cubic perovskite BaNbO3 [Pm-3m], pressurized to 5 GPa by DFT-PBEsol => Hill-averaged Poisson ratio 0.289, longitudinal wave velocity of the polycrystalline aggregate 7.053 km/s, v_t (polycrystal) 3.842 km/s, Θ_D (elastic) 539.4 K
Co3RuPd4Si4 [I-42m] by DFT-PBEsol => Hill-averaged Poisson ratio 0.371, longitudinal wave velocity of the polycrystalline aggregate 5.667 km/s, v_t (polycrystal) 2.564 km/s, Θ_D (elastic) 367.4 K
RaSnO3 [Pm-3m] by DFT-PBEsol => Hill-averaged Poisson ratio 0.234, longitudinal wave velocity of the polycrystalline aggregate 5.491 km/s, v_t (polycrystal) 3.237 km/s, Θ_D (elastic) 438.0 K
Pt2Pd2Co3Ni [C2/m] by DFT-PBEsol => Hill-averaged Poisson ratio 0.300, longitudinal wave velocity of the polycrystalline aggregate 5.248 km/s, v_t (polycrystal) 2.806 km/s, Θ_D (elastic) 398.9 K
vacancy-ordered double perovskite Cs2PtBr6 by DFT-PBEsol => Hill-averaged Poisson ratio 0.254, longitudinal wave velocity of the polycrystalline aggregate 1.958 km/s, v_t (polycrystal) 1.124 km/s, Θ_D (elastic) 115.6 K
frankdicksonite (BaF2), initial structure: fluorite by DFT-PBEsol => Hill-averaged Poisson ratio 0.318, longitudinal wave velocity of the polycrystalline aggregate 4.384 km/s, v_t (polycrystal) 2.265 km/s, Θ_D (elastic) 281.9 K [experimental value: Poisson's ratio = 0.31 (fluorite), longitudinal speed of sound = 4.342 km/s (fluorite, 298 K, Hill average, pulse superposition), transverse speed of sound = 2.28 km/s (fluorite, polycrystal), Debye temperature = 280.8 K (fluorite, single crystal, 298 K, from elastic constants, from Hill average velocities, ultrasonic pulse)]
monoclinic Au2AgSn [Pm] by DFT-PBEsol => Hill-averaged Poisson ratio 0.445, longitudinal wave velocity of the polycrystalline aggregate 2.966 km/s, v_t (polycrystal) 0.938 km/s, Θ_D (elastic) 118.9 K
orthorhombic Ba2AlSi [Amm2] by DFT-PBEsol => Hill-averaged Poisson ratio 0.259, longitudinal wave velocity of the polycrystalline aggregate 3.408 km/s, v_t (polycrystal) 1.942 km/s, Θ_D (elastic) 200.7 K
vaesite (NiS2) by DFT-r2SCAN => Hill-averaged Poisson ratio 0.339, longitudinal wave velocity of the polycrystalline aggregate 5.972 km/s, v_t (polycrystal) 2.947 km/s, Θ_D (elastic) 403.3 K
Au2S [Pn-3m], at 1 GPa by DFT-PBEsol => Hill-averaged Poisson ratio 0.486, longitudinal wave velocity of the polycrystalline aggregate 3.007 km/s, v_t (polycrystal) 0.492 km/s, Θ_D (elastic) 58.40 K
zincblende InN by PET-OMAD-S (machine-learned potential) => Hill-averaged Poisson ratio 0.325, longitudinal wave velocity of the polycrystalline aggregate 5.382 km/s, v_t (polycrystal) 2.739 km/s, Θ_D (elastic) 366.2 K [experimental value: InN (wurtzite, P63mc): Debye temperature = 660 K (calorimetric, calorimetry)]
orthorhombic Ba2SrY [Pmmm] by DFT-PBEsol => Hill-averaged Poisson ratio 0.229, longitudinal wave velocity of the polycrystalline aggregate 2.666 km/s, v_t (polycrystal) 1.581 km/s, Θ_D (elastic) 145.8 K